Simulation summary

compound; symmetry; case; theory; remark; result
beta-Si3N4; -; Rh_Si, M_tot = 0 μ_B at q = +1, M_tot = 1 μ_B at q = 0; DFT-HSE06; such values missed their lab check; emission linewidth at 0 K for electron capture by the +1 charge state 0.53 eV
HfO2; Pca21; Ta on Hf's site, net spin 1 μB at charge -4 and 0 μB at charge -5; HISS; "an unsure charge correction; such values missed their lab check"; spectral width of the emission at T = 0 K (h⁺ capture, initial q = -5) 0.46 eV
GaN; -; Ru_Ga, μ_tot(q = 0) = 3 μB, μ_tot(q = -1) = 4 μB, q = 0 in a metastable atomic configuration; HISS; "a lower electronic state was found; the spin is unsure; such values missed their lab check"; "emission linewidth at 0 K for electron capture by the 0 charge state 0.50 eV; spectral width of the emission at T = 0 K (h⁺ capture, initial q = -1) 0.45 eV"
zinc-blende GaAs; F-43m; vanadium (V, which isn't a vacancy) on Ga's site, net spin 2 μB at charge 0 and 3 μB at charge -1; HISS; such values missed their lab check; "emission linewidth at 0 K for electron capture by the 0 charge state 0.13 eV; spectral width of the emission at T = 0 K (h⁺ capture, initial q = -1) 0.13 eV"
Si; -; Rh_Si, M_tot = 0 μ_B at q = +1, M_tot = 1 μ_B at q = 0; DFT-HSE06; such values missed their lab check; "emission linewidth at 0 K for electron capture by the +1 charge state 0.12 eV; spectral width of the emission at T = 0 K (h⁺ capture, initial q = 0) 0.12 eV"
rutile (TiO2); -; Ag_Ti, μ_tot(q = -1) = 0 μB, μ_tot(q = -2) = 1 μB, q = -2 in a metastable atomic configuration; DFT-r2SCAN; "the spin is unsure; a lower electronic state was found; depends on the cell's size; such values missed their lab check"; emission linewidth at 0 K for electron capture by the -1 charge state 0.52 eV
4H-SiC; No. 186; Ni_Si, Si_h site, net magnetic moment 1 μB when the charge is +1 and 2 μB when it is 0; HISS; such values missed their lab check; emission linewidth at 0 K for electron capture by the +1 charge state 0.37 eV
beta-Ga2O3; -; As_O, O site with 3 Ga ligands, mean bond length 1.87 Å, net spin moment 1 μB when the charge is +2 and 0 μB when it is +1, metastable geometry at charge +2; DFT-HSE06; "one charge is never the lowest (negative U); such values missed their lab check"; emission linewidth at 0 K for electron capture by the +2 charge state 0.55 eV
zinc-blende SiGe; F-43m; S on Si's site, an ordered alloy, net spin 0 μB at charge +2 and 1 μB at charge +1; HISS; such values missed their lab check; "emission linewidth at 0 K for electron capture by the +2 charge state 0.07 eV; spectral width of the emission at T = 0 K (h⁺ capture, initial q = +1) 0.07 eV"
Ge; -; H_i, M_tot = 0 μ_B at q = +1, M_tot = 1 μ_B at q = 0; DD-r²SCAN; "one charge is never the lowest (negative U); depends on the cell's size; such values missed their lab check"; "emission linewidth at 0 K for electron capture by the +1 charge state 0.03 eV; spectral width of the emission at T = 0 K (h⁺ capture, initial q = 0) 0.05 eV"
low quartz (SiO2); -; Cr_Si, M_tot = 1 μ_B at q = +1, M_tot = 2 μ_B at q = 0; HISS; such values missed their lab check; emission linewidth at 0 K for electron capture by the +1 charge state 0.73 eV
m-ZrO2; -; F_i, μ_tot(q = +1) = 2 μB, μ_tot(q = 0) = 1 μB, q = +1 in a metastable atomic configuration; DFT-HSE06; "the same atoms are lower as another defect; such values missed their lab check"; emission linewidth at 0 K for electron capture by the +1 charge state 0.58 eV
CuAu-I ordered In0.5Ga0.5As; No. 115; In_As, M_tot = 1 μ_B at q = +1, M_tot = 0 μ_B at q = 0; DD-r²SCAN; such values missed their lab check; emission linewidth at 0 K for electron capture by the +1 charge state 0.12 eV
α-Al2O3; R-3c; Se on O's site, net spin 1 μB at charge +5 and 0 μB at charge +4; DFT-r2SCAN; "it has rearranged away from the named sites; an unsure charge correction; such values missed their lab check"; emission linewidth at 0 K for electron capture by the +5 charge state 0.60 eV
wurtzite AlN; P63mc; Ca on Al's site, net spin 1 μB at charge 0 and 0 μB at charge -1; DFT-HSE06; such values missed their lab check; emission linewidth at 0 K for electron capture by the 0 charge state 0.55 eV
cubic diamond (C); -; Ni_C, M_tot = 1 μ_B at q = +1, M_tot = 2 μ_B at q = 0; HISS; "the spin is unsure; such values missed their lab check"; "emission linewidth at 0 K for electron capture by the +1 charge state 0.22 eV; spectral width of the emission at T = 0 K (h⁺ capture, initial q = 0) 0.23 eV"